{"formula": "gas-phase dissociative ionization e⁻ + Co(NH2)(iPr-amd) → Co(iPr-amd)⁺ + NH2 + 2 e⁻", "case": "iPr-amd: N,N'-diisopropylacetamidinato", "xc": "ωB97M-V//ωB97X-D3(BJ)", "remark": "not checked against measurements", "0 K thermochemical limit for the reaction [eV]": 9.50}
{"formula": "ligand-exchange pathway from ZrCl4 + SiF4 to ZrCl3F + SiClF3 in the gas phase", "xc": "ωB97M-V//ωB97X-D3(BJ)", "remark": "not checked against measurements", "ΔrH(298 K) [kJ mol⁻¹]": 29.5, "Gibbs free energy of reaction at 100 °C and 1 bar [kJ mol⁻¹]": 19.8, "Gibbs free energy of reaction at 200 °C and 1 bar [kJ mol⁻¹]": 16.9, "Gibbs free energy of reaction at 300 °C and 1 bar [kJ mol⁻¹]": 13.9, "Gibbs free energy of reaction at 400 °C and 1 bar [kJ mol⁻¹]": 10.8}
{"formula": "amorphous Ga-Zn mixed oxide with a molar Ga-to-Zn ratio of 2:1", "case": "O atom (bonded to 2 Ga and 2 Zn; 2.66 Å from the defect) at an O vacancy (charge +2; the missing O was bonded to 2 Ga and 2 Zn; nearest metals Ga at 2.1 Å, Ga at 2.3 Å, Zn at 2.4 Å, Zn at 2.7 Å and Ga at 3.6 Å)", "xc": "r²SCAN", "remark": "not checked against measurements; a learned potential made the glass; without the cell's charged background, about 0.2 eV higher per unit of positive charge; with the core hole its sign may differ", "initial-state oxygen 1s core-electron binding energy minus its mean value in the film without defects [eV]": 0.11, "change in the atom's initial-state O 1s binding energy on introducing the defect [eV]": 0.38}
{"formula": "Ti at the coincidence interface of Ir(111) with Ti(0001)", "case": "area per solute 1.02 nm², surface cell ratio 16:13, relative rotation 13.9°, residual Ti strain 2.7% / 2.7%", "xc": "r²SCAN", "remark": "not checked against measurements; an idealized interface, with no sites tried inside the Ti; the interface's composition is only metastable", "lowest segregation energy, referenced to a substitutional site in bulk Ir (negative values favour segregation) [eV]": 0.20}